Simulation summary

| Crystal | Symmetry | Case | Theory | Electron-phonon interaction constant λ |
|---|---|---|---|---|
| Mo2B | I4/m | spin-orbit: if heavy | linear response in r²SCAN | 0.73 |